Computed values

Calculations on a Co atom (in C12H10Co2O6; bonded to 4 C and Co, and to O of the surface) of reacted dicobalt hexacarbonyl tert-butylacetylene (rearranged) on bare monoclinic ZrO2(-111) (coverage 0.75 per nm²) with r²SCAN+rVV10 (remark: other products may be lower) yield a smallest bonded Co–C distance of 1.74 Å, a longest Co–C bond of 1.99 Å, an internuclear distance of the cobalt-cobalt bond of 2.46 Å, a Co–O(surf) bond length of 1.95 Å and a height relative to the topmost heavy atom of the surface before adsorption of 1.8 Å.